{"formula": "S4SnV", "sg": "No. 74", "case": "(110) slab, film thickness 7.4 Å", "xc": "r2SCAN", "work function [eV]": 5.82}
{"formula": "Au4InSn3Sr2", "sg": "No. 115", "case": "Al dopant on an In site, substituted fraction x = 1/4", "xc": "r2SCAN+SOC", "density of states within about 0.4 eV of the Fermi level [states/eV per atom]": 0.374}